GGA-PBE predicts that the (11-20) surface of Ga5P2As3 (space group R3m) (3.9 Å film) has an electron affinity χ of 3.56 eV. HSE predicts that an isolated sheet of PbGePBr (space group #31) (2L) has an electron affinity χ of 4.46 eV. HSE06@PBE gives an isolated sheet of SbGaSe2S (remark: doubtful) an electron affinity χ of 4.64 eV. HSE06@PBE predicts that the (010) face of GeSiN2O (space group #9) (5.6 Å slab) has an electron affinity χ of 3.82 eV. revTPSS gives the (010) face of In2AlN3 (space group #44) (15.2 Å slab) an electron affinity χ of 4.46 eV. WC gives the (001) face of rutile MgF2 (7.7 Å slab) an electron affinity χ of 1.76 eV. GGA-PBEsol gives the (11-20) surface of CaCuAlSb2 (space group P3m1) (6.6 Å film) an electron affinity χ of 3.93 eV. GGA-PBEsol predicts that the (100) surface of SnGeSi4 (space group Imm2) (4.0 Å film, hydrogen-capped) has an electron affinity χ of 3.30 eV. optB88-vdW gives a sheet of Hf3ZrSe8 (space group C2/m) (1 layer) an electron affinity χ of 5.23 eV. SCAN gives the (101) face of TlSe (space group #140) (10.3 Å slab) (remark: doubtful: the cells may differ in a second way, such as a distortion that only some of them made, so their differences needn't come from the stated change) an electron affinity χ of 4.47 eV. LDA predicts that an isolated sheet of ordered WS1.5Se0.5 (space group #8) (2L) (remark: doubtful) has an electron affinity χ of 3.82 eV. LDA predicts that an isolated sheet of TiSn2S6 (space group #12) (1 layer thick) has an electron affinity χ of 6.03 eV. r²SCAN predicts that a (110) film of KCl (about 9 Å thick, with Rb for the outermost K) has an electron affinity χ of 0.75 eV. HSE06@PBE predicts that an isolated sheet of Bi2Te3 (space group #166) (1 layer thick) has an electron affinity χ of 4.11 eV. When Bi2Te3 (R-3m) is measured, the electron affinity is 5.2 eV. LDA gives a thin film exposing the (110) face of MgSiN2 (~10 Å thick, indexed on the ordered crystal's axes) an electron affinity χ of 2.74 eV. r²SCAN gives a thin film exposing the (100) face of HfO2 (~12 Å thick, outermost O replaced by S) an electron affinity χ of 4.94 eV. GGA-PBEsol gives the (111) face of cubic CdF2 (9.3 Å slab) an electron affinity χ of 5.13 eV. Experiment gives CdF2 (fluorite, Fm-3m) an electron affinity of 4 eV (single crystal, photoemission yield). PBE+D3(BJ) gives an isolated sheet of InSbTe3 (space group #160) (1 layer thick) (remark: doubtful) an electron affinity χ of 4.89 eV. GGA-PBE gives the (010) face of LiPbOI (space group #12) (8.1 Å slab) an electron affinity χ of 2.66 eV. RPBE+U predicts that the (10-10) face of Zn3SSe2 (space group #186) (3.4 Å slab) has an electron affinity χ of 3.20 eV. HSE06@PBE predicts that the (100) face of ordered Ge0.25Si0.75 (space group #31) (7.8 Å film with H-terminated surfaces) has an electron affinity χ of 2.81 eV. GGA-PBEsol gives the (0001) face of InGaO3 (space group #148) (9.4 Å slab) an electron affinity χ of 4.59 eV. rev-vdW-DF2 predicts that an isolated sheet of Ge2Sb2S5 (space group #164) (1 layer thick) has an electron affinity χ of 5.08 eV. HSE06@PBE gives the (001) face of rutile-type SiO2 (8.1 Å slab) an electron affinity χ of 3.87 eV. In the lab, SiO2 (phase not stated) shows an electron affinity of 0.9 eV.